Computed values

Q: What does ωB97M-V/SMD//B3LYP-D4 give for the first transition state in the aqueous cleavage of the Si-O bond of Si(OH)3-OSi(NH2)3 (a cluster model of silicon oxynitride) by HF (3 further explicit waters, etchant at 1 mol/L, associative path; at this point: Si-F forms)?
A: The Si-O Wiberg bond order (bond to the leaving group) is 0.64, the partial charge on the central Si from IAO population analysis is 1.92 e, the IAO charge on the leaving O is -1.02 e and the Wiberg bond index of the forming Si–F bond is 0.20.

Q: What does PBEsol give for the close-packed step with a square microfacet (A-step) on the Ti termination of the (111) surface of titanium nitride [Fm$\bar{3}$m, #225] (vicinal (223), terrace width = 12.0 Å, step height = 1 layer, unreconstructed, minimum-energy edge termination (PBEsol, midpoint μ), CN_min = 3 (N), N excess vs bulk + terraces = 1.3 atoms/period) (remark: the same calculation in r2SCAN+rVV10 missed its lab check; the unreconstructed terrace may be unstable against steps)?
A: The step energy per repeat unit at the midpoint of the pure-element chemical potential limits is -619 meV, the step formation energy β per unit length (chemical potentials halfway between the elemental limits) is -208.0 meV/Å, the titanium-rich step-edge formation energy per repeat (μ_Ti at its pure-element value) is 1972 meV and the nitrogen-rich step-edge formation energy per repeat (μ_N at its pure-element value) is -3211 meV.

Q: What does PBEsol on HSE06 geometries give for a Zr$_{Mg}$ center in magnesium oxide (charge +1, spin 1/2, about D4h symmetry, nucleus: O with 5 Mg at 2.06 to 2.14 Å and 1 Zr at 2.18 Å, 2.18 Å from the atom with the most spin, mean of 4 alike)?
A: The isotropic hyperfine parameter a for ¹⁷O is 1.44 MHz, the anisotropic ¹⁷O hyperfine coupling constant b (A∥ = a + 2b) is -7.02 MHz, the ¹⁷O quadrupolar coupling constant C$_{Q}$ is -0.90 MHz and the net spin within the atom's Voronoi cell is 0.064 electrons.

Task: estimate the transition-state theory on RPBE//r2SCAN+rVV10 result for the ligand transfer F* + GaCl3 → Cl* + GaFCl2, which hands Cl to a top In atom (originally bonded to 3 O and 3 F) on fluorinated bixbyite In2O3(111), with 3.4 F per nm² (1.78 nm² cell) (remark: r2SCAN+rVV10 missed its lab check on barriers; a higher saddle may lie on the way; the reagent may bind far more strongly at the surface's O).
Answer: log10 of the kinetic constant in s⁻¹ for the adsorbed molecule passing over the barrier at 150 °C -6.4, log10 of the kinetic constant in s⁻¹ for the adsorbed molecule passing over the barrier at 250 °C -2.9 and log10 of the kinetic constant in s⁻¹ for the adsorbed molecule passing over the barrier at 350 °C -0.5

Q: What does r2SCAN give for a missing indium atom near the interface of In$_{0.5}$Ga$_{0.5}$As coherently grown on InP(001) (6.7 Å into the InP from interface 1, site bonded to 4 P) (remark: one site in one model; the defect moves or rebonds away from this site; not converged with the cell's size; the same calculation in HSE06 missed its lab check)?
A: The disproportionation energy U_eff for 2 D^q → D^(q+1) + D^(q−1), q = 0 is -0.02 eV, the disproportionation energy U_eff for 2 D^q → D^(q+1) + D^(q−1), q = -1 is -0.49 eV and the disproportionation energy U_eff for 2 D^q → D^(q+1) + D^(q−1), q = -2 is 0.22 eV.

Task: estimate the LAK on r2SCAN geometries result for InGaZnO$_{4}$ (R3m) containing 3.1×10²¹ cm⁻³ of Br_O defects (6.25% of O sites) (Ga and Zn in separate layers, periodic neutral dopants, site beside 1 Ga and 3 Zn, undoped r2SCAN lattice, site symmetry 3m, no SOC) (remark: not checked against measurements; the structure may be peculiar to so small a cell).
Answer: no. of mobile electrons per dopant atom 1

Task: estimate the r2SCAN+rVV10//rev-vdW-DF2 result for NbF5 adsorbed on Si-terminated NbSi2(10-12) precovered with 7.8 Cl per nm² (1.53 nm² cell) (remark: the same calculation in rev-vdW-DF2 missed its lab check on clean surfaces; the surface itself rearranges; the layer rearranges into a lower form than its reference; the layer has a lower arrangement that the search missed).
Answer: adsorbate binding energy (negative = attractive) -0.60 eV

Q: What does DD-RSH-CAM give for a Sn$_{Se}$ center in B1 lead selenide (remark: a further charge may be stable; a charge may not be stable; a lower state may be missing; this method missed its lab check)?
A: The minimum stable charge q$_{min}$ is -2 e.